Computed values

Si(100)-(2×1):Cl with one Cl per dimer Si atom, one impact of a neutral 25 eV Ar atom, incident along the normal, aimed at a point 0.1 Å from the middle of the widest gap between the top atoms, on a line that passes 1.90 Å from Si 1.2 Å below the top and 0.15 Å from Si 2.5 Å below the top, slab at 0 K, depths below the host's highest atom, negative above it / r²SCAN molecular dynamics (remark: one trajectory, not a mean) / projectile nearest-neighbour distance after 37.3 fs: 2.75 angstrom / projectile nearest-neighbour distance after 43.4 fs: 2.37 angstrom / projectile nearest-neighbour distance after 56.9 fs: 1.61 angstrom / projectile nearest-neighbour distance after 102.7 fs: 2.87 angstrom / projectile nearest-neighbour distance after 268.3 fs: 2.62 angstrom / projectile nearest-neighbour distance after 388 fs: 3.10 angstrom
reaction Cu(iPr-amd)* + O* → Cu* + CH3CH(CH3)NC(CH3)(O)NCH(CH3)CH3* on Cu(111), iPr-amd: N,N'-diisopropylacetamidinate / r²SCAN+rVV10//rev-vdW-DF2 (remark: this method puts whole depositions too far uphill) / reaction energy relative to isolated adsorbed species, without coadsorbate interactions: 1.61 eV
the gas-phase reaction TiCp2Me2 + SiH4 → TiCp2HMe + SiH3Me / r²SCAN-D4//PBE0-D3(BJ) (remark: not checked against measurements) / ΔH^‡ at 298 K for one step, referenced to isolated reactants: 111.5 kJ/mol
cleavage of the TaCl2–I bond in gas-phase TaCl2I / CCSD(T)//ωB97X-D3(BJ) (remark: not checked against measurements; a ground state's spin is unsure) / bond dissociation energy at 0 K: 3.23 eV
In-Ga-Zn oxide (amorphous, 2:2:1 metal atomic ratio), O atom (bonded to 1 In, 2 Ga and 1 Zn; 3.34 Å from the defect) at interstitial H (charge -1; as a hydroxyl; nearest metals Ga at 2.4 Å, In at 2.4 Å, Zn at 2.5 Å, Zn at 2.7 Å and In at 3.1 Å) / DFT (r2SCAN) (remark: such values missed their lab check; a learned potential made the glass; metals trap two of the electrons, and in HSE06 such forms are almost never as stable as charge +1; includes a lasting rearrangement of the glass) / nuclear quadrupole coupling constant C_Q of ¹⁷O: -2.64 MHz / η_Q: 0.40
beta-Si3N4 (space group P63/m, #176), B_Si-Si_N associate, charge +2, on the N site with 3 Si at 1.73 Å, atom: N with 1 B at 1.44 Å and 2 Si at 1.77 Å, 1.4 Å from the defect / r²SCAN ΔSCF (remark: such values missed their lab check) / N 1s BE shift referenced to the same crystallographic site in the pristine host: 1.41 eV / N 1s core-level shift with respect to the site-averaged pristine bulk value: 1.51 eV / initial-state contribution to the N 1s core-level shift relative to the same site in the perfect crystal: 1.63 eV / ΔE_B(N 1s) due to final-state effects (vs. the same site in the pristine host): -0.22 eV
freestanding (110)-oriented rutile TiO2 (P42/mnm) film 4 cation layers thick, 2 by 1 cell, each surface having taken up 4 HF for every 38 Å² / r²SCAN+rVV10 (remark: not checked against measurements) / surface energy γ (mean of both faces, relative to the crystal and free HF at 0 K): -0.91 J/m2 / adsorption energy per HF relative to the bare film (negative if favorable): -1.043 eV
aqueous cleavage of the Si-Si bond of SiH2(OH)-SiH2PH2 (a cluster model of phosphorus-doped silicon) by HF, extra explicit waters: 3, etchant: 1 M, mechanism: associative / B3LYP-D4/C-PCM (remark: this method missed its lab check) / Gibbs energy change at 25 °C on going from the structure at the foot of the ωB97M-V barrier to the one at its top: 96.2 kJ/mol
amorphous In-Ga-Zn oxide (In:Ga:Zn = 2:1:3), O atom (bonded to 2 In, 1 Ga and 1 Zn; 3.18 Å from the defect) at interstitial H (charge -1; as H on metal; nearest metals In at 1.7 Å, Ga at 2.6 Å, Zn at 2.7 Å, Ga at 2.8 Å and Zn at 3.1 Å) / DFT (r2SCAN) (remark: such values missed their lab check; a learned potential made the glass; usually not the lowest form at this charge; includes a lasting rearrangement of the glass) / nuclear quadrupole coupling constant C_Q of ¹⁷O: -2.48 MHz / η_Q: 0.80
dissociation of Ru(acac)(CO)* into Ru(CO)* and acac* on the Ru(0001) surface, acac: acetylacetonate / RPBE//rev-vdW-DF2 (remark: this method puts whole depositions too far uphill) / reaction energy relative to isolated adsorbed species, without coadsorbate interactions: 0.92 eV
bare Ir(111), surface Ir atom (bonded to 9 Ir, and to C of the adsorbate; 0.1 Å above the adsorbate-free surface's top heavy atom; one of 2 alike) beside intact adsorbed CpH, coverage 0.98 per nm² / r²SCAN+rVV10 / min. Ir-Ir bond distance: 2.69 angstrom / longest Ir–Ir bond length: 2.79 angstrom / distance from surface Ir to the bonded C atom of the adsorbate: 2.13 angstrom
D1a MoNi4 / DFT (r2SCAN) / lattice parameter along the a axis: 5.669 angstrom / c: 3.523 angstrom [experimental value: a = 5.683, c = 3.592 Å (β, tetragonal)]
TiN (space group Fm-3m, #225), one F atom captured by the N monovacancy, F adjacent to 6 Ti and 12 N, including the cost of creating the N vacancy, relative to gas-phase F2 and pure nitrogen / RPBE on rescaled r²SCAN geometries (remark: not checked against measurements) / energy of solution ΔE_sol (ZPE not included): -0.56 eV / energy of dissolution (r2SCAN ZPVE included): -0.54 eV
Si2ON2 (space group Cmc21), Li on Si's site / G0W0 from r²SCAN + r²SCAN relaxation energies (remark: an unsure finite-size correction; the host's gap may be too narrow; the carriers probably lie mostly on the host's atoms; not converged with the cell's size; not checked against measurements) / E(+1/+3) - E_VBM: 1.07 eV
amorphous In-Ga-Zn oxide (In:Ga:Zn = 5:1:3), O atom (neighbours Ga at 1.89 Å (which has 4 O), Zn at 2.02 Å (4 O), In at 2.24 Å (6 O), In at 2.42 Å (5 O); 2.7 Å from the defect) at an O vacancy (charge 0; the missing O was bonded to 4 In; nearest metals In at 1.7 Å, In at 1.9 Å, In at 2.1 Å, In at 2.6 Å and Zn at 3.2 Å), 1 eV broadening, energy scale calibrated to ZnO's measured peak / r²SCAN with a full core hole (remark: such values missed their lab check; a learned potential made the glass; it may ionize in a larger cell) / rising-edge energy at 0.25 Mb in the O K-edge absorption spectrum: 532.00 eV / O K-edge XAS centroid (528–548 eV): 538.32 eV / O K-edge XANES peak energy (peak 1 of 2): 533.8 eV / energy position of oxygen K-edge XANES peak 2 of 2: 536.7 eV
Pca2₁ HfO2 with 12.5% B on cation sites, compensated by vacancies on 3.12% of O sites, zero pressure, single Hf28B4O62 SQS realization, lowest switching path found with all atoms free to move independently, 32 f.u. / DFT (r2SCAN) (remark: not checked against measurements; the saddle is unconfirmed) / switching barrier E_b: 43.8 meV per formula unit
isolated Au atom on substrate-free single-layer h-BN with a 21.8° misorientation tilt boundary of pentagons and heptagons having homonuclear B-B bonds / HSE06+rVV10 on r²SCAN+rVV10 geometries (remark: not checked against measurements; from below, a trap on the path costs more to leave) / through-layer migration barrier for an atom landing on the upper face, relative to its landing site: 4.78 eV / penetration barrier from below, relative to the landing site: 4.25 eV
monoclinic ZrO2 (space group P21/c, #14), Fe_Zr center, charge +1, spin 5/2, about C1 symmetry, nucleus: O with 1 Fe at 2.07 Å and 3 Zr at 2.11 to 2.24 Å, 2.07 Å from the atom with the most spin / r²SCAN on HSE06 geometries (remark: in a test radical the isotropic part was over 25% off the all-electron value) / ¹⁷O isotropic hyperfine coupling constant: -14.7 MHz / ¹⁷O anisotropic HFCC A_aniso (A∥ = A_iso + 2A_aniso): -3.39 MHz
gas-phase reaction CoCp(CO)(PEt3) → CoCp(CO) + PEt3 / PBE0-D3(BJ) (remark: this method missed its lab check) / bond dissociation enthalpy (BDE) at 298 K: 140.4 kJ/mol / ΔS_rxn at 298 K and 1 bar: 209 J/(mol K)
monoclinic HfO2 (space group P21/c, #14), B_i center, global-minimum configuration found for each charge state / hybrid DFT (HSE06) (remark: not checked against measurements) / algebraically smallest eigenvalue of P_ij, the elastic dipole tensor, in the -1 charge state with E_F at the valence-band edge (positive if the crystal expands): -1.6 eV / middle principal elastic dipole moment at charge -1, Fermi level at VBM (sign convention: positive expands the crystal): 7.2 eV / largest elastic dipole eigenvalue at charge -1, Fermi energy at the valence-band maximum (positive if the lattice expands): 16.1 eV
gas-phase oxidative addition Pt(CH3)2(cod) + H2 → PtH2(CH3)2(cod), cod: 1,5-cyclooctadiene / transition-state theory with Eckart tunneling on r²SCAN-D4//ωB97X-D3(BJ) (remark: the same calculation in ωB97M-V missed its lab check on rates; may be far slower at low pressure) / log10 k at 100 °C (high-pressure limit, k in cm³ molecule⁻¹ s⁻¹): -26.4 / log10 k at 200 °C (high-pressure limit, k in cm³ molecule⁻¹ s⁻¹): -23.5 / log10 k at 300 °C (high-pressure limit, k in cm³ molecule⁻¹ s⁻¹): -21.5 / log10 k at 400 °C (high-pressure limit, k in cm³ molecule⁻¹ s⁻¹): -20.1
w-AlN(0001) capacitor (W(110) electrodes, shorted, V = 0), 8 cation planes thick, bcc W strained to fit the film, abrupt single-domain model, polarized from bottom to top, with one N moved from the film's outermost layer into the electrode at the top interface, one per 42 Å², neutral cell / r²SCAN+rVV10 (remark: not checked against measurements) / distance between the vacant site and its nearest W neighbour in the relaxed structure: 2.65 angstrom / distance between the vacant site and its nearest Al neighbour in the relaxed structure: 2.10 angstrom / distance from the moved N to the nearest W (after relaxation): 1.99 Å
amorphous InGaZnO4 (cooled at 270 K/ps) / DFT (r2SCAN) (remark: a learned potential made the glass) / average coordination number of O: 3.48
gas-phase dissociative ionization e⁻ + c-C4H6F2 → C4H5F2 (SMILES FC1(F)[CH]CC1) + H⁺ + 2 e⁻, parent molecule: 1,1-difluorocyclobutane / PBE0-D3(BJ)//ωB97X-D3(BJ) / thermochemical threshold at 0 K: 17.76 eV
(101)-oriented α-cristobalite SiO2 capped with 4.9 NH2 per nm² of surface, reaction NH2* + BuSH → SBu* + NH3 (BuSH = butanethiol), 1.63 nm² supercell / r²SCAN+rVV10 (remark: not checked against measurements; the slab has a lower form; the surface is metastable, as it has a lower form) / ΔE, separated reactants → separated products: 0.00 eV
formation of [Hf(CH3O3S)(OH)3(H2O)2] from [Hf(OH)4(H2O)2], CH3O3S⁻ and H⁺ in aqueous solution with release of H2O, ligand, in any protonation state: methanesulfonate / ωB97M-V/SMD//B3LYP-D4 with 12 explicit outer waters (remark: not checked against measurements, and ωB97M-V/SMD's mean absolute error on binding constants is 1.8 log units) / log K at 25 °C: 5.8 / Δ_rG° at 25 °C: -33.3 kJ/mol
gaseous InH3(NCMe), name: (acetonitrile)trihydridoindium / ωB97X-D3(BJ) / indium–hydrogen distance (centre to ligand): 1.729 angstrom / r(In-N): 2.414 angstrom / H–In–H angle: 119 ° / H-In-N bond angle: 96 °
bare Mo(110) surface, ordered monolayer of the phosphonic acid C4H11O3P (R-PO(OH)2 → RPO3* + H2, R = butyl), 4.77 molecules/nm², 1 per cell / rev-vdW-DF2 (remark: this kind of calculation missed its lab check; such changes were mostly too negative) / work function difference (coated minus uncoated): -1.33 eV
the reaction HiPr-amd* → iPr-amd* + H* on Al/Co-terminated CoAl(110), HiPr-amd: N,N'-diisopropylacetamidine, iPr-amd: N,N'-diisopropylacetamidinate / rev-vdW-DF2 (remark: not checked against measurements; the program warned about an electronic state) / reaction energy relative to isolated adsorbed species, without coadsorbate interactions: -0.65 eV
wurtzite AlN (space group P63mc, #186), Va_N center, charge +3, atom: Al with 4 N at 1.83 to 2.20 Å and 3 Al at 2.64 Å, 2.6 Å from the defect / HSE06 ΔSCF on r²SCAN geometries (remark: such values missed their lab check, which had only other elements) / Al 2p core-electron binding energy shift (ΔCEBE) relative to the pristine lattice: 1.78 eV
cleavage of the NiI–I bond in gas-phase NiI2 / ωB97M-V//ωB97X-D3(BJ) (remark: not checked against measurements) / bond dissociation energy at 0 K: 2.23 eV
O_B–V_N complex in free-standing monolayer h-BN / hybrid DFT (HSE06) (remark: the same atoms are lower as another defect; the conduction band edge is a weakly bound state; a charge is only barely stable; such values missed their lab check) / E_CBM - E(0/+1): 5.58 eV